Task: estimate the TASK result for a vacant Ge site near the interface between a SiO2 layer and the underlying Si0.75Ge0.25(110) held at the in-plane lattice constant of Si (at a depth of 8.7 Å in the Si0.75Ge0.25 from interface 1, with 2 Ge + 2 Si as nearest neighbors) (remark: one site in one model; one charge is only metastable; the same calculation in HSE06 missed its lab check).
Answer: E_t − E_v (+2/+1), Si0.75Ge0.25 -0.59 eV, E_t − E_v (+1/0), Si0.75Ge0.25 -0.34 eV and E_t − E_v (-2/-3), Si0.75Ge0.25 1.17 eV